AlZnScO4 (No. 160), -2% (0001) biaxial strain; PBEsol (remark: doubtful); hole mass (harmonic mean over directions): 1.808 m_e
Al2CuAg (No. 10), -2.4% (001) biaxial strain; PBE (remark: without LO-TO splitting); highest zone-center phonon frequency: 313 cm⁻¹